Computed values

r²SCAN run on Cd₂InKSe₄ [I4̄2m], +1% equibiaxial strain in (001) finished: E_strain = 0.234 meV/atom, direction-averaged in-plane stress σip (positive for tension) = 0.139 GPa
rev-vdW-DF2 run on tetradymite (Bi₂STe₂) [R3̄m], +3.6% shear deformation between [112̄0] and [0001] (remark: without LO-TO splitting) finished: ω_max(Γ) = 192 1/cm
DSH run on S₂SnSr [R3̄m] finished: calculated min. direct gap = 2.079 eV
GGA-PBEsol run on AlMg₂Ti [F222] (remark: doubtful: it relaxed to a cell whose proportions differ from the given one's by over 8%) finished: volume per atom = 18.4 A^3/atom